Task: estimate the r2SCAN meta-GGA result for BeSi₂C₂ (space group P3m1, #156).
Answer: V/N 10.4 Å^3/atom

Q: What does r2SCAN meta-GGA give for the nickel gallium germanide NiGaGe (space group Cmce, #64)?
A: The shear modulus of elasticity is 68 GPa and the modulus of elasticity is 174 GPa.